{"compound": "a free-standing (001) film of 2 cation layers cut from tetragonal (P42/nmc) HfO2", "system": "indexed on a 3.6 × 3.6 × 5.2 Å cell, with 2 × (O replaced by 2 F) on each face per 25 Å² cell", "method": "r²SCAN+rVV10", "remark": "not checked against measurements; the film left that phase as it relaxed, and what it became depends on the search", "excess energy per surface area (mean of both faces, relative to the crystal and free HF and H2O at 0 K) [J/m²]": -1.434, "energy relative to the bulk monoclinic (P21/c) phase and free HF and H2O at 0 K [meV per cation]": -1010.0, "magnitude of the difference between its faces' vacuum levels [eV]": 0.00}
{"compound": "free-standing (011) slab of polar orthorhombic (Pca21) ZrO2 with 8 cation layers", "system": "c is the polar axis, O adatoms bound as peroxide, 3 per 38 Å² on each surface", "method": "PBEsol on r²SCAN+rVV10 geometries", "remark": "not checked against measurements; includes the effect of the field from its faces' net charge", "excess energy per surface area (mean of both faces, relative to the crystal and free O2 at 0 K) [J/m²]": 1.952, "energy relative to the bulk monoclinic (P21/c) phase and free O2 at 0 K [meV per cation]": 628.6}
{"compound": "a free-standing (001) film of 2 cation layers cut from polar orthorhombic (Pca21) Hf0.5Zr0.5O2", "system": "polar axis c, Hf and Zr in alternate planes, with 2 × (O replaced by 2 F) on each face per 26 Å² cell, faces named by its polarization as cut", "method": "r²SCAN on r²SCAN+rVV10 geometries", "remark": "not checked against measurements; the film left that phase as it relaxed, and what it became depends on the search", "excess energy per surface area (mean of both faces, relative to the crystal and free HF and H2O at 0 K) [J/m²]": -1.586, "energy relative to the bulk monoclinic (P21/c) phase and free HF and H2O at 0 K [meV per cation]": -1253.9, "vacuum level at the polarization's positive face minus that at its negative face [eV]": 0.00}
{"compound": "unsupported (0001) nanosheet of 6 cation layers taken from the wurtzite polymorph of ZnO (P6_3mc)", "system": "bare, faces named by its polarization as cut", "method": "LDA on r²SCAN+rVV10 geometries", "remark": "not checked against measurements; the film left that phase as it relaxed, and what it became depends on the search", "excess energy per surface area (mean of both faces, relative to the crystal) [J/m²]": 1.468, "energy relative to the bulk wurtzite (P63mc) phase [meV per cation]": 276.1, "vacuum level at the polarization's positive face minus that at its negative face [eV]": 0.00}